According to rVV10, the point defect Sb_Te (site 1 of 3) in a sheet of Pt4 S2 Se3 Te3 (1 of 6 replaced) has a theoretical HOMO-LUMO energy gap ΔE_HL of 0.000 eV.